When subsurface interstitial N under the Mo(100) surface (1.3 N atoms/nm², most stable site up to 2.15 Å deep) is calculated with RPBE on rescaled rev-vdW-DF2 geometries (remark: the same calculation in rev-vdW-DF2 missed its lab check on pure metals; run without spin, though it may be magnetic), the energy change on absorbing one nitrogen atom from NH3 gas, leaving 3/2 H2 in the gas phase (negative if energy is released) is 1.02 eV.

When an interstitial silicon impurity just beneath the (111) face of palladium (1.7 Si atoms/nm², most stable site 2.15 to 4.3 Å deep) is calculated with BEEF-vdW on rescaled rev-vdW-DF2 geometries (remark: the same calculation in rev-vdW-DF2 missed its lab check on pure metals; metastable, as a structure with a displaced host atom lies lower), the absorption energy (Si taken from solid Si, negative if exothermic) is -1.02 eV and the energy referenced to silicon adsorbed on the surface is 0.09 eV.